crystal & space group & case & method & remark & substitution energy [eV] \\
\hline
Hf3Zr2S9Se & Cm & As substituting for S (site 4 of 9), 1 in 18 & rVV10 & - & 2.71 \\
Ga3Al2As5 & Cm, No. 8 & Si-for-Ga substitution (site 1 of 3), substituted fraction x = 1/9 & PBEsol & doubtful: it relaxed to a cell whose proportions differ from the given one's by over 8% & 1.25 \\
In2AlGaP2As2 & Fmm2, No. 42 & Pb-for-Al substitution, substituted fraction x = 1/4 & PBE+rVV10L & doubtful: it includes the strain energy of another functional's geometry & 1.92 \\
BaZrO3 & I4/mcm & La substituting for Zr, 1 in 6 & PBEsol & doubtful: it includes the strain energy of another functional's geometry & 4.01 \\
SiCO4 & P21 & B substituting for C, 1 in 4 & PBEsol & - & -2.36 \\
SrCuSb & P63/mmc, No. 194 & Sn-for-Sb substitution, substituted fraction x = 1/8 & PBE & doubtful & 0.79 \\
GeSi2N4 & Cc, No. 9 & C-for-N substitution (site 4 of 4), substituted fraction x = 1/16 & PBE & doubtful: it includes the strain energy of another functional's geometry & 2.68 \\
Ge2Sb2Te5 & Cm, No. 8 & In-for-Ge substitution (site 2 of 2), substituted fraction x = 1/8 & r²SCAN & doubtful: it includes the strain energy of another functional's geometry & -0.60 \\
trigonal Te & - & Se substitutional, substituted fraction x = 1/27 & PBEsol+D3(BJ) & doubtful: it includes the strain energy of another functional's geometry & -0.04 \\
Ti2MoCN2 & P-6m2, No. 187 & P-for-N substitution, substituted fraction x = 1/8 & PBEsol & - & 2.47 \\
NbCu & P63/mmc & Sc substituting for Nb, 1 in 16 & PET-MAD-S 1.6 (machine-learned potential) & doubtful: it relaxed to a cell whose proportions differ from the given one's by over 8% & -1.07 \\
cubic AlP & - & N-for-P substitution, substituted fraction x = 1/16 & PBE+D3 & doubtful: it includes the strain energy of another functional's geometry & -0.39 \\
InAl3AsSb3 & R3m, No. 160 & Zn-for-In substitution, substituted fraction x = 1/4 & r²SCAN & - & 0.21 \\
Ti2CoNiSi8 & Cmmm, No. 65 & Sc-for-Ti substitution, substituted fraction x = 1/4 & PET-OMat-S (machine-learned potential) & - & 0.06 \\
Cs2LiCl3 & P21/m, No. 11 & Se-for-Cl substitution (7-fold site), substituted fraction x = 1/12 & MACE-MPA-0 (machine-learned potential) & - & 2.96 \\
ZrTiS2Se2 & P3m1, No. 156 & As-for-S substitution (next to 3 Ti), substituted fraction x = 1/8 & optB88-vdW & doubtful: it includes the strain energy of another functional's geometry & 2.22 \\
In3AsSb2 & P-3m1, No. 164 & P-for-As substitution, substituted fraction x = 1/4 & PET-OMAD-S (machine-learned potential) & - & 0.11 \\
GaAlN2 & Pmc21, No. 26 & Sn-for-Ga substitution, substituted fraction x = 1/8 & PBEsol & - & 3.29 \\
Ge3Si & P3m1, No. 156 & Al-for-Ge substitution (site 6 of 9), substituted fraction x = 1/27 & LDA & doubtful: it includes the strain energy of another functional's geometry & 0.41 \\
Zn2SSe & R3m, No. 160 & As-for-S substitution, substituted fraction x = 1/7 & PBEsol & - & 2.40 \\
D019 WCo3 & - & Mo-for-W substitution, substituted fraction x = 1/6 & MACE-MPA-0 (machine-learned potential) & - & 0.16 \\
Ga2AlAs3 & I-4m2 & Ge substituting for Al, 1 in 5 & PBE & - & 1.61 \\
RuCuAl4 & R-3m, No. 166 & Si-for-Al substitution (4-fold site), substituted fraction x = 1/16 & PBEsol & - & -0.14 \\
W4S7Se & P3m1, No. 156 & Cl-for-S substitution (site 1 of 7), substituted fraction x = 1/28 & PBE+D3(BJ) & - & 1.68 \\